- alpha-quartz SiO2, F_{O}–F_{i} pair, lowest-energy structure taken separately for each charge: DFT-r2SCAN (remark: the pair may not be bound; not checked against measurements) lowest principal elastic dipole moment at charge -2 and EF = Ev (positive sign: defect expands the lattice) 2.8 eV, median eigenvalue of Pij for q = -2 and EF = Ev (positive = lattice expansion) 5.0 eV, highest elastic dipole principal value for the defect with charge -2, Fermi level at the top of the valence band (expansion positive) 7.0 eV